1. novgorodovaite (CaCH₂O₃Cl), substitutional tellurium impurity at the chlorine site, 1 in 4: DFT-r2SCAN a 9.960 Å, b 7.328 Å, lattice constant c 6.952 Å, average distance from the dopant site to its 2 nearest neighbors 2.334 Å, atomic volume change ΔΩ/Ω0 4.038 %